Simulation summary

LDA predicts that Mg3Zn3Al4N8 (magnesium zinc aluminum nitride) [No. 5] (uniaxially strained by +1.5% along [010]) has a theoretical Eg^dir of 2.145 eV. PBE gives L12 Ir3Sc [No. 221] (cell parameters taken from ScPt3) (remark: without LO-TO splitting) a maximum zone-center phonon frequency (no LO-TO splitting) of 227 cm-1.